First-principles data

With r2SCAN shifted to the HSE06 gap, we obtain for HOSeY (P2$_{1}$/m, monoclinic) a photon energy at which the direct absorption coefficient reaches 1 μm⁻¹ of 3.88 eV, a computed absorption onset energy minus bandgap of 0.81 eV, a photon energy at which the direct absorption coefficient reaches 10 μm⁻¹ of 4.19 eV, a direct-transition absorption coefficient α(589 nm) of 0.00 per μm and an ideal solar cell efficiency η (thickness L = 0.5 μm, direct absorption) of 0.1 %.
With r2SCAN shifted to the HSE06 gap + spin-orbit coupling, we obtain for Li$_{2}$NpO$_{6}$Y (R$\bar{3}$, rhombohedral) a photon energy at which the direct absorption coefficient reaches 1 μm⁻¹ of 2.89 eV, a computed absorption onset energy minus bandgap of 0.03 eV, a photon energy at which the direct absorption coefficient reaches 10 μm⁻¹ of 4.09 eV, a direct-transition absorption coefficient α(589 nm) of 0.00 per μm and an ideal solar cell efficiency η (thickness L = 0.5 μm, direct absorption) of 5.6 %.
With r2SCAN shifted to the HSE06 gap, we obtain for barium metavanadate (BaV$_{2}$O$_{6}$) (P2$_{1}$/c, monoclinic) a photon energy at which the direct absorption coefficient reaches 1 μm⁻¹ of 3.63 eV, a computed absorption onset energy minus bandgap of 0.01 eV, a photon energy at which the direct absorption coefficient reaches 10 μm⁻¹ of 3.86 eV, a direct-transition absorption coefficient α(589 nm) of 0.00 per μm and an ideal solar cell efficiency η (thickness L = 0.5 μm, direct absorption) of 0.8 %.
Calculations on CsF$_{6}$NaSe (P312, trigonal) with r2SCAN shifted to the HSE06 gap yield a photon energy at which the direct absorption coefficient reaches 1 μm⁻¹ of 5.86 eV, a computed absorption onset energy minus bandgap of 0.06 eV, a photon energy at which the direct absorption coefficient reaches 10 μm⁻¹ of 5.97 eV, a direct-transition absorption coefficient α(589 nm) of 0.00 per μm and an ideal solar cell efficiency η (thickness L = 0.5 μm, direct absorption) of 0.0 %.